DFT results

LDA on r2SCAN+rVV10 geometries gives a free-standing (100) film of 8 cation layers cut from tetragonal (P42/nmc) HfO2 (indexed on a 3.6 × 3.6 × 5.2 Å cell, at -1.5% biaxial strain, bare) (remark: not checked against measurements) an E_bulk(parent crystal, same strain) − E_bulk(monoclinic P21/c, unstrained) of 109.0 meV per cation.
r2SCAN+rVV10 predicts that an isolated slab with 6 metal-atom layers built from bulk P42/nmc Hf0.5Zr0.5O2 in the (001) orientation (indexed on a 3.6 × 3.6 × 5.2 Å cell, Hf and Zr in alternate planes, at +1.5% biaxial strain, bare, held to its symmetry) (remark: not checked against measurements) has an E_bulk(parent crystal, same strain) − E_bulk(monoclinic P21/c, unstrained) of 122.5 meV per cation.
LDA on r2SCAN+rVV10 geometries predicts that an isolated slab with 6 metal-atom layers built from bulk P42/nmc ZrO2 in the (001) orientation (indexed on a 3.6 × 3.6 × 5.2 Å cell, at +1.5% biaxial strain, bare) (remark: not checked against measurements) has an E_bulk(parent crystal, same strain) − E_bulk(monoclinic P21/c, unstrained) of 115.3 meV per cation.